[GGA-PBE] ZnHfP₂ (space group R3m): hole mass (harmonic mean over directions) = 0.579 m_e, shear modulus (Hill average) = 15.38 GPa, Young's modulus (Hill average) = 42.65 GPa, elastic constant C11 = 98.49 GPa, elastic constant C12 = 52.59 GPa
[HSE06@PBE] Na₃Li₃Sb₂ (space group P3m1), in the Na₃Li₃As₂ lattice: calculated band gap = 1.3 eV
[SevenNet-l3i5 (machine-learned potential)] BaPbZr₂O₆ (space group P4/mmm): lowest optical phonon at the zone centre (negative if imaginary) = -108.1 cm⁻¹
[GGA-PBE] TaTi₂NiSi₄ (space group Pm): mean distance from the Ta site to its 14 nearest neighbours = 2.924 Å
[MACE-MPA-0 (machine-learned potential)] Fe₂GaP (space group P2₁): formation energy = -0.3 eV/atom
[PET-OMat-S (machine-learned potential)] CoCu (space group P6₃/mmc): bulk modulus = 170 GPa
[PET-OMat-S (machine-learned potential)] VTi₃Si₄ (space group Pmmm) (remark: without LO-TO splitting): highest zone-center phonon frequency = 398 cm-1
[r²SCAN] Ni₃Cu₃Sn₂ (space group Pm): volume = 13 Å³/atom
[GGA-PBE] Ba₂LaIrO₆ (space group R-3), under biaxial strain of +2.4% in the (0001) plane: volume = 16 Å³/atom
[GGA-PBE] HfNiAl (space group P-62m): volume = 16 Å³/atom
[PBE+D3] CsSnI2Br perovskite (space group P4/mmm), -0.75% uniaxial strain along [100] (remark: doubtful: the gap is so narrow that the bands may be crossed or inverted): calculated band gap = 0.1 eV; vs measured: unstrained CsSnI2Br (phase not stated): optical gap 1.37 eV (Tauc plot)
[LDA+U] SiVN₂F₂ (space group Pm): largest spin moment on one atom = 1.021 μB